Calculated properties

When Ag2GaBO4 (R-3m) is calculated with r2SCAN, the volume is 13 Å³ per atom.